Calculations on the reaction O(g) → O(surface) on clean CoSi2(111) (Si-Co-Si trilayer at the surface) after uptake of 12.8 O/nm² (1.10 nm² cell) with rev-vdW-DF2//r2SCAN+rVV10 (remark: not checked against measurements; a rebuilt layer, which a real surface needn't reach) yield a mean reaction energy (from zero up to this coverage) of -7.02 eV.
Calculations on the reaction HBr(g) → Br(surface) + 1/2 H2(g) on Br/Pd(111) with 11.4 Br atoms nm⁻² adsorbed on the originally clean surface (0.79 nm² cell) with rev-vdW-DF2//r2SCAN+rVV10 (remark: r2SCAN+rVV10 missed its lab check; a rebuilt layer, which a real surface needn't reach; its electronic state is in doubt; r2SCAN+rVV10's magnetism here may be an artefact) yield a mean reaction energy (from zero up to this coverage) of -0.70 eV.
Calculations on the reaction 1/2 Br2(g) → Br(surface) on initially bare Mo(100), after adsorbing 15.2 Br per nm² (0.79 nm² cell) with RPBE//r2SCAN+rVV10 (remark: r2SCAN+rVV10 missed its lab check; a rebuilt layer, which a real surface needn't reach; its electronic state is in doubt; r2SCAN+rVV10's magnetism here may be an artefact) yield a mean reaction energy (from zero up to this coverage) of -1.30 eV and a mean reaction energy (from 10.1 per nm² up to this coverage) of -0.30 eV.
Calculations on the reaction O(surface) + Cl2(g) → 2 Cl(surface) + 1/2 O2(g) on bare hexagonal La2O3(0001) after exchange of 7.5 O/nm², each for 2 Cl (1.20 nm² cell) with RPBE//r2SCAN+rVV10 (remark: not checked against measurements; a rebuilt layer, which a real surface needn't reach) yield a mean reaction energy (from zero up to this coverage) of -1.70 eV.
Calculations on the reaction OH(surface) + HF(g) → F(surface) + H2O(g) on OH/H-terminated Ge(100)-(2×1), one OH and one H per dimer with the OH all on one side of the row, with 3.1 OH per nm² replaced by F (1.28 nm² cell) with rev-vdW-DF2//r2SCAN+rVV10 (remark: r2SCAN+rVV10 missed its lab check on metals) yield a mean reaction energy (from zero up to this coverage) of -0.27 eV and a mean reaction energy (from 2.3 per nm² up to this coverage) of -0.30 eV.
With RPBE//r2SCAN+rVV10, we obtain for the reaction HF(g) → HF(surface, split or whole) on rearranged form of fluorinated α-Al2O3(1-102), with terminal F and bridging F, after adsorbing 3.3 HF per nm² (1.22 nm² cell) (remark: not checked against measurements; a rebuilt layer, which a real surface needn't reach) a mean reaction energy (from zero up to this coverage) of -0.95 eV and a mean reaction energy (from 1.6 per nm² up to this coverage) of -1.05 eV.
With r2SCAN+rVV10, we obtain for the reaction HBr(g) → Br(surface) + 1/2 H2(g) on initially bare Ru(10-10), after adsorbing 6.5 Br per nm² (0.92 nm² cell) (remark: this method missed its lab check; r2SCAN+rVV10's magnetism here may be an artefact) a mean reaction energy (from zero up to this coverage) of -2.03 eV.
Calculations on the reaction OH(surface) + 1/2 Br2(g) → Br(surface) + 1/2 O2(g) + 1/2 H2(g) on β-Si3N4(0001) with 6.0 OH per nm² and 6.0 NH per nm², after exchanging 4.0 OH per nm² for Br (1.50 nm² cell) with r2SCAN+rVV10 (remark: not checked against measurements; the starting surface has a lower form) yield a mean reaction energy (from zero up to this coverage) of 2.29 eV.
With rev-vdW-DF2//r2SCAN+rVV10, we obtain for the reaction I(g) → I(surface) on initially bare Si(111), with adatoms and rest atoms (2×2), after adsorbing 2.6 I per nm² (1.53 nm² cell) (remark: r2SCAN+rVV10 missed its lab check on metals; a rebuilt layer, which a real surface needn't reach) a mean reaction energy (from zero up to this coverage) of -3.01 eV.
With rev-vdW-DF2//r2SCAN+rVV10, we obtain for the reaction O(g) → O(surface) on initially bare Au(111), after adsorbing 4.6 O per nm² (0.87 nm² cell) (remark: r2SCAN+rVV10 missed its lab check; a rebuilt layer, which a real surface needn't reach) a mean reaction energy (from zero up to this coverage) of -3.17 eV.
Calculations on the reaction 1/2 H2(g) → H(surface) on initially bare Ag(111), after adsorbing 10.4 H per nm² (0.86 nm² cell) with r2SCAN+rVV10 (remark: this method missed its lab check) yield a mean reaction energy (from zero up to this coverage) of 0.10 eV and a mean reaction energy (from 7.0 per nm² up to this coverage) of 0.14 eV.
With rev-vdW-DF2//r2SCAN+rVV10, we obtain for the reaction HF(g) → HF(surface, split or whole) on initially bare rutile GeO2(110) surface at HF coverage of 3.7 nm⁻² (1.07 nm² cell) (remark: not checked against measurements; sensitive to the slab's thickness) a mean reaction energy (from zero up to this coverage) of -1.46 eV and a mean reaction energy (from 2.8 per nm² up to this coverage) of -1.14 eV.
Calculations on the reaction O(surface) + Br2(g) → 2 Br(surface) + 1/2 O2(g) on anatase TiO2(001) after O-to-Br exchange of 7.0 O atoms/nm² (2 Br per O removed), starting from the clean surface (1.28 nm² cell) with r2SCAN+rVV10 (remark: not checked against measurements; a rebuilt layer, which a real surface needn't reach; the starting surface has a lower form) yield a mean reaction energy (from zero up to this coverage) of 0.50 eV.
Calculations on the reaction S(g) → S(surface) on initially bare Rh(100), after adsorbing 3.5 S per nm² (1.15 nm² cell) with r2SCAN+rVV10 (remark: this method missed its lab check; its electronic state is in doubt) yield a mean reaction energy (from zero up to this coverage) of -6.38 eV.
With RPBE//r2SCAN+rVV10, we obtain for the reaction 1/2 N2(g) → N(surface) on rearranged form of bare C54-TiSi2(001), after adsorbing 0.6 N per nm² (1.57 nm² cell) (remark: not checked against measurements; a rebuilt layer, which a real surface needn't reach) a mean reaction energy (from zero up to this coverage) of -0.97 eV.
Calculations on the reaction HF(g) → HF(surface, split or whole) on structurally rearranged, initially clean (001) face of monoclinic ZrO2 that has adsorbed 0.9 HF molecules per square nanometer (1.07 nm² cell) with RPBE//r2SCAN+rVV10 (remark: not checked against measurements) yield a mean reaction energy (from zero up to this coverage) of -2.01 eV.
Calculations on the reaction HF(g) → HF(surface, split or whole) on initially bare tetragonal SrTiO3(001), TiO2-ended, after adsorbing 5.0 HF per nm² (1.21 nm² cell) with rev-vdW-DF2//r2SCAN+rVV10 (remark: not checked against measurements; a rebuilt layer, which a real surface needn't reach) yield a mean reaction energy (from zero up to this coverage) of -1.79 eV and a mean reaction energy (from 2.5 per nm² up to this coverage) of -1.78 eV.
With RPBE//r2SCAN+rVV10, we obtain for the reaction Br(g) → Br(surface) on Br/Al(100) with 0.8 Br atoms nm⁻² adsorbed on the originally clean surface (1.27 nm² cell) (remark: r2SCAN+rVV10 missed its lab check) a mean reaction energy (from zero up to this coverage) of -2.53 eV.
With RPBE//r2SCAN+rVV10, we obtain for the reaction HBr(g) → HBr(surface, split or whole) on initially bare rutile SnO2(110) surface at HBr coverage of 4.7 nm⁻² (1.29 nm² cell) (remark: not checked against measurements; sensitive to the slab's thickness) a mean reaction energy (from zero up to this coverage) of -1.16 eV and a mean reaction energy (from 3.1 per nm² up to this coverage) of -0.55 eV.
Calculations on the reaction H(surface) + HF(g) → F(surface) + H2(g) on diamond(100)-(2×1), with one H on each dimer atom, after replacing 7.9 H per nm² by F (1.01 nm² cell) with HSE06//r2SCAN+rVV10 (remark: r2SCAN+rVV10 missed its lab check on metals) yield a mean reaction energy (from zero up to this coverage) of 0.92 eV and a mean reaction energy (from 4.0 per nm² up to this coverage) of 0.99 eV.
Calculations on the reaction HCl(g) → HCl(surface, split or whole) on rearranged clean β-Ga2O3(010) + 10.2 adsorbed HCl per nm² (1.37 nm² cell) with r2SCAN+rVV10 (remark: not checked against measurements; a rebuilt layer, which a real surface needn't reach) yield a mean reaction energy (from zero up to this coverage) of -1.61 eV and a mean reaction energy (from 7.3 per nm² up to this coverage) of -0.73 eV.
With HSE06//r2SCAN+rVV10, we obtain for the reaction Br(g) → Br(surface) on Br-covered GaAs(110) at a coverage of 1.5 Br atoms/nm², starting from the clean surface (1.35 nm² cell) (remark: r2SCAN+rVV10 missed its lab check on metals) a mean reaction energy (from zero up to this coverage) of -2.36 eV.
Calculations on the reaction OH(surface) + HF(g) → F(surface) + H2O(g) on α-quartz SiO2(10-10) with 7.6 vicinal silanols per nm², after replacing 0.8 OH per nm² by F (1.31 nm² cell) with r2SCAN+rVV10 (remark: not checked against measurements) yield a mean reaction energy (from zero up to this coverage) of -0.18 eV.
With rev-vdW-DF2//r2SCAN+rVV10, we obtain for the reaction HF(g) → HF(surface, split or whole) on GaN(0001) surface precovered with 3/4 ML NH2 and 1/4 ML NH3 atop Ga, with 1.9 HF per nm² then adsorbed (1.05 nm² cell) (remark: not checked against measurements; the polar slab has an unscreened field) a mean reaction energy (from zero up to this coverage) of -1.44 eV and a mean reaction energy (from 1.0 per nm² up to this coverage) of -1.33 eV.
With RPBE//r2SCAN+rVV10, we obtain for the reaction N(surface) + O2(g) → 2 O(surface) + 1/2 N2(g) on formerly bare c-TaN(100) after exchanging 5.2 N per nm² for O at 2 O per N (0.77 nm² cell) (remark: not checked against measurements; a rebuilt layer, which a real surface needn't reach; the slab may be too thin; the starting surface has a lower form) a mean reaction energy (from zero up to this coverage) of -6.88 eV.
With RPBE//r2SCAN+rVV10, we obtain for the reaction 1/2 Br2(g) → Br(surface) on initially bare ZrN(100), after adsorbing 7.2 Br per nm² (0.84 nm² cell) (remark: not checked against measurements) a mean reaction energy (from zero up to this coverage) of -1.89 eV and a mean reaction energy (from 4.8 per nm² up to this coverage) of -1.16 eV.
With r2SCAN+rVV10, we obtain for the reaction HI(g) → I(surface) + 1/2 H2(g) on I/Ir(100) with 6.8 I atoms nm⁻² adsorbed on the originally clean surface (1.18 nm² cell) (remark: this method missed its lab check) a mean reaction energy (from zero up to this coverage) of -2.09 eV.
With RPBE//r2SCAN+rVV10, we obtain for the reaction HF(g) → F(surface) + 1/2 H2(g) on F/Nb(110) with 19.6 F atoms nm⁻² adsorbed on the originally clean surface (0.92 nm² cell) (remark: r2SCAN+rVV10 missed its lab check; a rebuilt layer, which a real surface needn't reach) a mean reaction energy (from zero up to this coverage) of -1.30 eV.
With r2SCAN+rVV10, we obtain for the reaction H(surface) + HI(g) → I(surface) + H2(g) on I-for-H exchanged 4H-SiC(0001) (3.1 per nm²) starting from one H on every top Si (0.98 nm² cell) (remark: this method missed its lab check on metals; on the hexagonally stacked one of this polytype's two terraces) a mean reaction energy (from zero up to this coverage) of -0.85 eV and a mean reaction energy (from 1.0 per nm² up to this coverage) of -0.85 eV.
With rev-vdW-DF2//r2SCAN+rVV10, we obtain for the reaction HCl(g) → Cl(surface) + 1/2 H2(g) on O-precovered W(110) (θ_O = 0.5 ML, 2×1, threefold hollows) after Cl adsorption to a coverage of 10.6 nm⁻² (1.13 nm² cell) (remark: r2SCAN+rVV10 missed its lab check; a rebuilt layer, which a real surface needn't reach) a mean reaction energy (from zero up to this coverage) of -0.71 eV.